Relaxed structures from a DFT study of the gas-phase protolysis SiH2Cl2 + PH3 → PH2SiHCl2 + H2

They can include metastable forms and fragments. Learned potentials proposed many of the starting structures.

A free molecule (2 Cl, 3 H, 1 P and 1 Si atoms, singlet), relaxed in ωB97X-D3(BJ):
7
pbc="F F F"
P 1.003 -1.146 0.205
H 1.735 -0.275 1.055
H 0.157 -1.621 1.243
Si -0.431 0.458 -0.347
H -0.975 1.256 0.769
Cl -2.011 -0.415 -1.306
Cl 0.521 1.743 -1.619
